DFT results

rMS-RPBEl run on W2Se3Te (P3m1), neutral W vacancy (site 3 of 4), 36-atom cell (remark: doubtful) finished: net spin magnetisation per cell = 0.313 μ_B, highest spin moment of any atom = 0.080 μ_B